Calculated properties

HSE06 predicts that interstitial H near the interface of amorphous La2O3 on amorphous HfO2 (2.6 Å into the amorphous HfO2 from interface 1, bonded to 1 O at charge +1, bonded to 1 Hf + 2 La at charge -1) (remark: one site in one model; a metastable level; the H stays a proton, with its electrons on the stack's own atoms; not converged with the cell's size; a charge may be bound only by the small cell; this method missed its lab check; includes rebonding) has a vertical level above valence band of amorphous La2O3 (charge 0 to +1) of 2.93 eV, a relaxation energy after the vertical transition (charge 0 to +1) of 1.29 eV and a mass-weighted displacement ΔQ between the charge states (+1/0) of 6.4 amu^½ Å.